Calculated properties

We ran HSE06 ΔSCF on r2SCAN+rVV10 geometries on a surface O atom (bonded to 2 Si; 2.5 Å below the surface's top heavy atom; one of 16 alike) of α-cristobalite SiO2(101) with 4.9 F per nm² (remark: its lab check passed, but had no case like this) and found that its O 1s binding energy (referenced to the vacuum level, calibrated to one measured line) is 539.20 eV. When an O atom (bonded to C) of intact adsorbed CO on bare AlN(10-10) (coverage 1.08 per nm²) is calculated with PBEsol ΔSCF on r2SCAN+rVV10 geometries (remark: its lab check passed, but had no case like this; less sure, as electrons probably drifted into a level that the hole pulls down), the O 1s core-electron binding energy (CEBE) from the adsorbate-free substrate's vacuum level on a scale anchored to one measured line is 539.21 eV. When an O atom (bonded to Ru, and to Si of the surface) of intact adsorbed RuO4 on amorphous Si3N4 surface with 4.3 NH2 and 4.3 NH groups per nm² (θ = 0.86 nm⁻²) is calculated with HSE06 ΔSCF on r2SCAN+rVV10 geometries (remark: its lab check passed, but had no case like this; one small patch, and a learned potential made the glass; the surface is metastable, as it has a lower form; a bond of the surface opens; less sure, as electrons probably drifted into a level that the hole pulls down), the O 1s core-electron binding energy (CEBE) from the adsorbate-free substrate's vacuum level on a scale anchored to one measured line is 534.74 eV. We ran HSE06 ΔSCF on r2SCAN+rVV10 geometries on a surface O atom (bonded to 2 Al, and to Si of the adsorbate; 0.2 Å above the adsorbate-free surface's top heavy atom) beside reacted Si2H6 (split into H5Si2 (on O) and H (on Al)) on Al2O3(0001) (α phase, clean surface) (θ = 0.73 nm⁻²) (remark: its lab check passed, but had no case like this; other products may be lower) and found that its O 1s core-electron binding energy (CEBE) from the adsorbate-free substrate's vacuum level on a scale anchored to one measured line is 537.09 eV and its ΔBE(O 1s) vs. the substrate peak is 1.86 eV. When an O atom (bonded to C; one of 4 alike) of gaseous tetracarbonylnickel (Ni(CO)4) (molecule in vacuo) is calculated with PBEsol ΔSCF on r2SCAN+rVV10 geometries (remark: its lab check passed, but lacked some of these elements), the O 1s binding energy (referenced to the vacuum level, calibrated to one measured line) is 540.31 eV and the XPS chemical shift of O 1s vs. O bonded to 2 H in H2O(g) is 0.41 eV. We ran r2SCAN ΔSCF on r2SCAN+rVV10 geometries on an O atom (bonded to 2 Si of the surface) of reacted O3 (split into O (on Si) and 2 × O (on Ni and Si)) on pristine NiSi(010) in the Pnma setting with b as the smallest lattice parameter (θ = 0.89 nm⁻²) (remark: its lab check passed, but had no case like this; the thin slab distorts; the surface is metastable, as it has a lower form; other products may be lower) and found that its O 1s core-level binding energy relative to EF (calibrated against one experimental peak) is 530.44 eV. We ran PBEsol ΔSCF on r2SCAN+rVV10 geometries on an O atom (in OH; bonded to H, and to 3 Mo of the surface) of the adsorbed product of the step H2O → OH* + H* (H2O dissociates at a bond to H) on Mo(110)-(2×1)-O (θ = 1/2, 3-fold hollow sites) (θ = 0.89 nm⁻²) (remark: the product may have lower forms) and found that its O 1s core-level binding energy relative to EF (calibrated against one experimental peak) is 532.26 eV. We ran PBEsol ΔSCF on r2SCAN+rVV10 geometries on a surface O atom (bonded to Si, and to C of the adsorbate; level with the adsorbate-free surface's top heavy atom) beside reacted CF2 (turned into CHF2 (with H from the slab, on O)) on Si(100)-2×1 surface saturated with H–Si–Si–OH dimers, all oriented the same way within a row (θ = 0.85 nm⁻²) (remark: other products may be lower) and found that its O 1s core-electron binding energy (CEBE) from the adsorbate-free substrate's vacuum level on a scale anchored to one measured line is 537.03 eV. When a surface O atom (bonded to H and 3 Hf; donating an H bond to O; 1.5 Å below the adsorbate-free surface's top heavy atom) beside reacted acetic acid (split into C2H3O2 (on Hf) and H (on O)) on hydroxylated monoclinic HfO2(-111), with 2.3 terminal OH, 2.3 bridging OH and 2.3 H2O per nm² (coverage 0.76 per nm²) is calculated with r2SCAN ΔSCF on r2SCAN+rVV10 geometries (remark: its lab check passed, but had no case like this; other products may be lower), the O 1s core-electron binding energy (CEBE) from the adsorbate-free substrate's vacuum level on a scale anchored to one measured line is 536.27 eV, the ΔBE(O 1s) vs. the substrate peak is 1.54 eV, the initial-state component of the O 1s binding energy shift with respect to the substrate line is 0.83 eV and the relaxation contribution to the O 1s chemical shift with respect to the substrate peak is 0.71 eV. We ran RPBE ΔSCF on r2SCAN+rVV10 geometries on an O atom (in C8H10O2Ru; bonded to C, and to Ti of the surface; O-C 1.19 Å, O-surface Ti 2.24 Å) of the adsorbed product of the step Ru(dmbd)(CO)3 → Ru(dmbd)(CO)2* + CO* (dmbd = 2,3-dimethylbutadiene) on clean TiN(100) slab (θ = 0.86 nm⁻²) (remark: its lab check passed, but had no case like this; the product may have lower forms) and found that its O 1s core-level binding energy relative to EF (calibrated against one experimental peak) is 532.83 eV. We ran PBEsol ΔSCF on r2SCAN+rVV10 geometries on an O atom (in C4O4W; bonded to C; one of 4 alike) of the adsorbed product of the step W(CO)5* → W(CO)4* + CO* (earlier: W(CO)6 dissociates at its bond to CO) on adsorbate-free Ir(111) (θ = 0.98 nm⁻²) (remark: its lab check passed, but had no case like this; the product may have lower forms) and found that its O 1s core-level binding energy relative to EF (calibrated against one experimental peak) is 531.79 eV. We ran PBEsol ΔSCF on r2SCAN+rVV10 geometries on a surface O atom (bonded to 3 Zr; 0.9 Å below the surface's top heavy atom; one of 6 alike) of clean m-ZrO2(-111) (remark: its lab check passed, but had no case like this) and found that its O 1s binding energy (referenced to the vacuum level, calibrated to one measured line) is 534.93 eV and its ΔBE(O 1s) vs. the substrate peak is -0.41 eV. We ran PBEsol ΔSCF on r2SCAN+rVV10 geometries on an O atom (in MoO2; bonded to Mo, and to Rh of the surface) of the adsorbed product of the step MoO2Cl* → MoO2* + Cl* (earlier: MoO2Cl2 dissociates at its bond to Cl) on adsorbate-free Rh(111) (θ = 1.01 nm⁻²) (remark: its lab check passed, but had no case like this; the product may have lower forms) and found that its O 1s core-level binding energy relative to EF (calibrated against one experimental peak) is 529.66 eV. When an O atom (in ClMoO2; bonded to Mo; one of 2 alike) of the adsorbed product of the step Si-H* + MoO2Cl2 → Si-MoO2Cl* + HCl on Si0.5Ge0.5(100)-(2×1), with one H on each dimer atom (coverage 0.82 per nm²) is calculated with HSE06 ΔSCF on r2SCAN+rVV10 geometries (remark: its lab check passed, but had no case like this; one random arrangement of the alloy; the product may have lower forms; less sure, as electrons probably drifted into a level that the hole pulls down), the O 1s core-electron binding energy (CEBE) from the adsorbate-free substrate's vacuum level on a scale anchored to one measured line is 535.12 eV. When an O atom (bonded to H and C; donating an H bond to O) of intact adsorbed acetic acid on amorphous InGaZnO4 surface at a coverage of 6.9 OH per nm² (θ = 0.86 nm⁻²) is calculated with HSE06 ΔSCF on r2SCAN+rVV10 geometries (remark: its lab check passed, but had no case like this; one small patch, and a learned potential made the glass; the surface is metastable, as it has a lower form), the O 1s core-electron binding energy (CEBE) from the adsorbate-free substrate's vacuum level on a scale anchored to one measured line is 538.37 eV and the ΔBE(O 1s) vs. the substrate peak is 3.83 eV. When an O atom (bonded to 2 Si at 1.62 to 1.71 Å with an angle of 96°; 2.6 Å from the defect's centre; 3.8 Å into the amorphous SiO2 from the electrode's outer plane) at interstitial O (2.0 Å into the amorphous SiO2 from the electrode's outer plane) in a stack of amorphous SiO2 between TiN(001) electrodes with 1.7 more O per nm² is calculated with PBEsol ΔSCF on r2SCAN geometries (remark: atoms' shifts narrowly missed their lab check; one small model of the interface; the oxide's binding energies are probably too high), the O 1s core-level binding energy referenced to EF and calibrated against one experimental peak is 531.33 eV. When an O atom (bonded to O, and to Ru of the surface; one of 2 alike) of intact adsorbed O3 on 1 ML H(fcc)/Ru(0001) (θ = 0.99 nm⁻²) is calculated with PBEsol ΔSCF on r2SCAN+rVV10 geometries (remark: at best metastable, as a reacted form is lower; a bond of the surface opens), the O 1s core-level binding energy relative to EF (calibrated against one experimental peak) is 530.64 eV. When an O atom (bonded to C) of gaseous propionic acid (EtCOOH) (isolated molecule) is calculated with PBEsol ΔSCF on r2SCAN+rVV10 geometries, the O 1s binding energy (referenced to the vacuum level, calibrated to one measured line) is 538.13 eV and the XPS chemical shift of O 1s vs. O bonded to 2 H in H2O(g) is -1.77 eV. We ran LAK ΔSCF on r2SCAN geometries on the mean line of the regular O atoms 3 to 5.5 Å from the metal in the amorphous SiO2 in a stack of Mo(110)/a-SiO2/Mo(110) (+1.8 O/nm²) (remark: one small model of the interface; the stack has a lower, rebuilt form; the oxide's binding energies are probably too high) and found that its O 1s core-level binding energy referenced to EF and calibrated against one experimental peak is 532.46 eV. When an O atom (bonded to 1 W at 1.92 Å and 2 Zr at 2.09 Å; 1.7 Å into the orthorhombic Hf0.5Zr0.5O2 from the electrode's outer plane that the polarization points towards) in a stack of orthorhombic Hf0.5Zr0.5O2 MIM structure (W(001) electrodes, O excess of 6.0 atoms/nm²) is calculated with r2SCAN ΔSCF (remark: atoms' shifts narrowly missed their lab check; one small model of the interface; the stack has a lower, rebuilt form; the oxide's binding energies are probably too high), the O 1s core-level binding energy referenced to EF and calibrated against one experimental peak is 530.36 eV. We ran PBEsol ΔSCF on r2SCAN+rVV10 geometries on a surface O atom (bonded to 4 La; 1.0 Å below the adsorbate-free surface's top heavy atom) beside the adsorbed product of the step Hf(NMe2)4 → Hf(NMe2)3* + NMe2* on hexagonal La2O3 with a bare (0001) surface (θ = 0.83 nm⁻²) (remark: its lab check passed, but had no case like this; the product may have lower forms; a little less sure, as it converged slowly) and found that its O 1s core-electron binding energy (CEBE) from the adsorbate-free substrate's vacuum level on a scale anchored to one measured line is 533.25 eV. When an O atom (bonded to 1 Ti at 1.79 Å and 2 Al at 1.93 to 1.97 Å; 3.0 Å from the defect's centre; 1.9 Å into the amorphous Al2O3 from the electrode's outer plane) at O on N's site (in the electrode's outer plane) in a stack of amorphous Al2O3 layer between (001)-oriented TiN electrodes with an additional 5.2 oxygen atoms per square nanometre is calculated with PBEsol ΔSCF on r2SCAN geometries (remark: atoms' shifts narrowly missed their lab check; one small model of the interface; the stack has a lower, rebuilt form; the oxide's binding energies are probably too high), the O 1s core-level binding energy referenced to EF and calibrated against one experimental peak is 530.18 eV. When an O atom (bonded to 2 Ta at 1.86 to 1.92 Å with an angle of 154°; 4.0 Å into the amorphous Ta2O5 from the electrode's outer plane) in a stack of amorphous Ta2O5 layer between (001)-oriented TiN electrodes with an additional 5.2 oxygen atoms per square nanometre is calculated with r2SCAN ΔSCF (remark: atoms' shifts narrowly missed their lab check; one small model of the interface; the oxide's binding energies are probably too high), the O 1s core-level binding energy referenced to EF and calibrated against one experimental peak is 530.37 eV. When a surface O atom (bonded to H and 2 Zn; 0.2 Å above the adsorbate-free surface's top heavy atom) beside the adsorbed product of the step O-GaEt2* + H2O → O-GaEt(OH)* + C2H6 (earlier: GaEt3 binds at O-H and loses Et as C2H6) on hydroxylated wz-ZnO(0001) (5.6 μ-OH nm⁻²) (θ = 0.92 nm⁻²) is calculated with PBEsol ΔSCF on r2SCAN+rVV10 geometries (remark: its lab check passed, but had no case like this; the slab has an unscreened polarization field; the slab's own field lowers the top's lines by roughly 0.2 eV against the substrate's; the product may have lower forms), the O 1s core-electron binding energy (CEBE) from the adsorbate-free substrate's vacuum level on a scale anchored to one measured line is 534.58 eV and the ΔBE(O 1s) vs. the substrate peak is 1.05 eV.